Calculated properties

We ran DD-PBE0 on an O vacancy in amorphous InGaZnO4 of low density (5.53 g/cm³) (168-atom sample no. 5) (remark: a learned potential made the glass; not checked against measurements; corrected for the glass's own relaxation) and found that its energy of the conduction band minimum relative to the (+2/0) transition level, between each charge state's most favourable site is 0.35 eV.

When interstitial O in amorphous In-Ga-Zn oxide (In:Ga:Zn = 1:4:1) (at a site where it rests at charge 0 as a peroxide ion, with O bonded to Ga at 1.92 Å, Ga at 1.95 Å, and O bonded to Ga at 2.03 Å, Zn at 2.06 Å) is calculated with r2SCAN (remark: a learned potential made the glass; not checked against measurements, and a related check on crystals missed; the RPA puts such levels lower in energy; one site in one model), the E<sub>CBM</sub> - E(2−/0) is 0.78 eV.

We ran HSE06 (relaxed in HSE06) on O-vacancy defect in a-In-Ga-Zn-O of metal composition In:Ga:Zn = 4:1:1 (atomic) (174-atom sample no. 2) (remark: a learned potential made the glass; not checked against measurements; the RPA puts such levels lower in energy; corrected for the glass's own relaxation) and found that its energy of the conduction band minimum relative to the (+2/0) transition level, between each charge state's most favourable site is -0.32 eV.

When substitutional N on the O site in amorphous Ga-Zn-O (Ga:Zn = 5:1) (at an O site originally bonded to Ga at 1.85 Å, Ga at 1.85 Å, Ga at 1.89 Å) is calculated with DD-PBE0 (remark: a learned potential made the glass; not checked against measurements, and a related check on crystals missed; a single hole may be bound too weakly; one site in one model), the E<sub>CBM</sub> - E(0/+) is 1.19 eV, the E<sub>CBM</sub> - E(−/0) is 2.31 eV, the E(0/+) - E<sub>VBM</sub> is 3.62 eV and the E(−/0) - E<sub>VBM</sub> is 2.50 eV.

We ran r2SCAN on a single N-for-O substitution in an amorphous oxide with cation composition In:Ga:Zn = 2:3:1 (at an O site originally bonded to Ga at 1.85 Å, Ga at 2.02 Å, In at 2.09 Å) (remark: a learned potential made the glass; not checked against measurements, and a related check on crystals missed; a single hole may be bound too weakly; one site in one model; includes a lasting rearrangement of the glass) and found that its E<sub>CBM</sub> - E(−/0) is 0.42 eV and its E(−/0) - E<sub>VBM</sub> is 1.17 eV.

We ran DD-PBE0 on O interstitial in amorphous In-Zn-O (In:Zn = 1:5) (at a site where it rests at charge 0 as a peroxide ion, with O bonded to Zn at 1.99 Å, In at 2.21 Å, and O bonded to Zn at 2.03 Å, In at 2.20 Å, In at 2.47 Å) (remark: a learned potential made the glass; not checked against measurements, and a related check on crystals missed; a single hole may be bound too weakly; one site in one model; includes a lasting rearrangement of the glass) and found that its E<sub>CBM</sub> - E(−/0) is 0.57 eV, its E<sub>CBM</sub> - E(2−/−) is 1.50 eV, its E(−/0) - E<sub>VBM</sub> is 2.27 eV and its E(2−/−) - E<sub>VBM</sub> is 1.34 eV.

When H interstitial in amorphous In-Ga-O (In:Ga = 3:1) (180-atom sample no. 5) is calculated with DD-PBE0 (remark: a learned potential made the glass; not checked against measurements), the (+1/-1) transition level below the conduction band minimum (most stable site for each charge state, hydride only for charge -1) is -0.95 eV and the energy of the conduction band minimum relative to the (+1/-1) transition level, between each charge state's most favourable site is -0.52 eV.

When O-vacancy defect in a-In-Ga-Zn-O of metal composition In:Ga:Zn = 1:1:2 (atomic) (mean over sites) is calculated with DD-PBE0 (remark: a learned potential made the glass; not checked against measurements; some of its traps are shallow in r2SCAN, and may ionise in a larger cell), the E<sub>CBM</sub> - E(0/2+) is 0.46 eV, the E<sub>CBM</sub> − ε(+2/0), with any energy-lowering hop made in each charge state is 0.37 eV and the thermodynamic +2/0 transition level measured down from the CBM, both charges on a single site is 0.53 eV.